Q: What does r2SCAN molecular dynamics give for the recoil ejection of GaF from the surface of rearranged amorphous InGaZnO4 with OH, then modified by adding 0.9 HF per nm² (outward-normal kick to GaF (4× Ga-O surface bonds, Ga at −1.70 Å relative to the highest atom), 1.16 nm² cell area, 0 K, one trajectory, 13.96 eV recoil, fragment comprising the kicked atoms and ligands that remained bound to them, less any that dissociated) (remark: a learned potential made the glass)?
A: The restoring force acting on the outgoing fragment, t = 10.3 fs is 3.50 eV/Å, the restoring force acting on the outgoing fragment, t = 19.3 fs is 4.26 eV/Å, the restoring force acting on the outgoing fragment, t = 31.3 fs is 5.02 eV/Å, the restoring force acting on the outgoing fragment, t = 43.3 fs is 5.16 eV/Å, the restoring force acting on the outgoing fragment, t = 58.3 fs is 1.48 eV/Å and the restoring force acting on the outgoing fragment, t = 76.3 fs is 2.75 eV/Å.

Q: What does r2SCAN molecular dynamics give for the recoil ejection of Hf from the surface of rearranged form of bare monoclinic HfO2(001), then modified (O replaced by S: 2.8 per nm²) (kick along the outward normal to the Hf atom, which has 4 Hf-O and 2 Hf-S bonds to the surface and lies 1.16 Å below the highest atom, 1.06 nm² cell at 0 K, one trajectory after a recoil of 16.98 eV, the departing fragment being the kicked atoms with any ligands that hung on them, less any that have broken away)?
A: The restoring force acting on the outgoing fragment, t = 13.77 fs is 5.90 eV/Å, the restoring force acting on the outgoing fragment, t = 25.47 fs is 5.05 eV/Å, the restoring force acting on the outgoing fragment, t = 40.96 fs is 3.68 eV/Å, the restoring force acting on the outgoing fragment, t = 58 fs is 2.28 eV/Å, the restoring force acting on the outgoing fragment, t = 72.98 fs is 3.89 eV/Å and the restoring force acting on the outgoing fragment, t = 93.98 fs is 5.04 eV/Å.